formula	space group	case	method	total magnetic moment per cell [μB]	maximum spin magnetic moment on a single atom [μB]
Ta2Zn3O8	C2/c, #15	arsenic incorporated on the zinc sublattice (As_Zn) (site 1 of 2), 1 in 6	r2SCAN	0.999	0.380